Computed values

Formula; Case; Theory; Remark; Result
amorphous indium zinc oxide with an atomic In:Zn ratio of 1:5; "Zn atom (neighbours O at 1.93, 1.94, 1.96 and 2.08 Å; nearest metal Zn at 2.67 Å; 3.89 Å from the defect) at interstitial H (charge +1; as a hydroxyl; nearest metals Zn at 2.4 Å, Zn at 2.5 Å, Zn at 2.5 Å, Zn at 2.6 Å and Zn at 2.6 Å)"; HSE06 on r2SCAN geometries; "such values missed their lab check; a learned potential made the glass; includes a lasting rearrangement of the glass"; "quadrupole coupling C_Q of ⁶⁷Zn 15.6 MHz; field-gradient asymmetry η 0.33"
bilayer of α-In2Se3-type In2Te3 (fourfold side down) midway between AbBcA BaAcB and AbBcA CbBaC stacking; atomic planes listed from the bottom, A/B/C for anions and a/b/c for cations; rev-vdW-DF2; "not checked against measurements; rough, as the gap is nearly or fully closed; a layer's own planes slip at some shifts, so it may keep its form only by symmetry; sensitive to the choice of valence shells"; "energy relative to AbBcA BaAcB stacking 26.31 meV per unit cell; interlayer spacing between the facing atomic planes 3.298 Å"
the reactant complex of the gas-phase protolysis BBr3 + (CH3)3CNH2 → BBr2NHC(CH3)3 + HBr; singlet; PW6B95-D3(BJ)//ωB97X-D3(BJ); not checked against measurements; enthalpy at 298 K relative to the separated reactants -114.6 kJ/mol
Se-substituted polar orthorhombic HfO2 (Pca2_1) with Se on 1.56% of the anion sites; fully relaxed (zero stress), Hf32O63Se supercell, single ferroelectric domain, Voigt axes 1 ∥ long lattice vector and 3 ∥ P counted from fluorite; r²SCAN; not checked against measurements; "piezoelectric constant d33 -1.8 pm/V; piezoelectric constant d31 -3.7 pm/V; piezoelectric constant d32 -1.9 pm/V; piezoelectric constant d15 -3.4 pm/V; piezoelectric constant d24 7.4 pm/V; piezoelectric constant d33,f of a clamped film (along c) -3.48 pm/V"